DFT results

Crystal, Symmetry, System, Theory, Remark, Result, experiment
WSeS, C2/m, "sheet, 3 layers", PBE+D3(BJ), -, ionization potential 4.93 eV, -
Sn2SeTe (11-20), "R-3m, No. 166", thickness t = 8.7 Å, revPBE, -, computed band gap 0.76 eV, -
LiZnPSe4, "I-4, No. 82", -, rev-vdW-DF2, -, volume 24.8 Å³ per atom, -
In2GaN2As, "C2, No. 5", "Si incorporated on the N sublattice (next to 2 Ga and 2 In), on 1 of 10 sublattice sites", r2SCAN, doubtful: it includes the strain energy of another functional's geometry, substitution energy 0.57 eV, -
SnGeSi4, "P-1, No. 2", -, r2SCAN, doubtful: it includes the strain energy of another functional's geometry, energy of mixing from GeSi2 and SnSi2 in the C2/m structure 4.004 meV/atom, -
Ga2Al2SbAs3, "Fmm2, No. 42", -, r2SCAN, doubtful: it includes the strain energy of another functional's geometry, energy of mixing from GaAlAs2 and GaAlSb2 in the P-4m2 structure 20.02 meV/atom, -
Y2ScInN4, I-4m2, "neutral Y-on-Sc antisite, 32-atom cell, from the pure elements", PBE, -, defect formation energy 0.18 eV, -
Be3Ni, I4/mmm, "(100) surface, 7.8 Å film", r2SCAN, doubtful: it includes the strain energy of another functional's geometry, surface energy 2.47 J/m², -
zirconium tantalum carbide (ZrTaC2), "R-3m, No. 166", "(10-10)-oriented surface, thickness t = 3.7 Å", PBE, -, computed band gap 0.00 eV, -
Ag3ClBr2, "P-3m1, No. 164", "Zn incorporated on the Ag sublattice (next to 3 Br and 3 Cl), on 1 of 12 sublattice sites", PBE, -, lattice constant a 4.084 Å; lattice constant c 9.925 Å; mean distance from the doped site to its 6 nearest neighbours 2.757 Å; change in volume per atom -0.271 %, -
lithium palladium hydride (Li2PdH2), "Fmmm, No. 69", -, PBE, doubtful: it relaxed to a cell whose proportions differ from the given one's by over 8%, bulk modulus 46 GPa, -
indium aluminum phosphide (InAl2P3), "I-4m2, No. 119", "neutral In self-interstitial, calculated in a cell of 30 atoms", PBEsol, -, computed widest gap near the Fermi level 0.834 eV; computed gap between filled and empty levels 0.000 eV, -
B2 CoFe (110), "Pm-3m, No. 221", thickness t = 5.9 Å, PBEsol, -, density of states within about 0.2 eV of the Fermi level 0.730 states/eV per atom; spin polarisation near the Fermi level -60.82 %; largest spin moment on one atom 2.833 μB, -
cobalt copper gallium arsenide (CoCuGaAs), "Pmn21, No. 31", "(010)-oriented surface, thickness t = 11.5 Å", PBE, -, density of states within about 0.2 eV of the Fermi level 0.617 states/eV per atom, -
CdBe4S3Se2, R3m, "(11-20) surface, 5.4 Å film", PBEsol, -, electron affinity 3.90 eV, -
Pt, Fm-3m, -, MACE-MPA-0 (machine-learned potential), -, shear modulus (Hill average) 49.09 GPa; Young's modulus (Hill average) 138.2 GPa; elastic constant C11 292.8 GPa; elastic constant C12 228.8 GPa; elastic constant C44 65.46 GPa, "shear modulus 64 GPa (approximate, sample dependent), Young's modulus 168 GPa (293 K), C11 346.7 GPa (cubic, single crystal), C12 250.7 GPa (fcc, 298 K), C44 76.5 GPa (fcc)"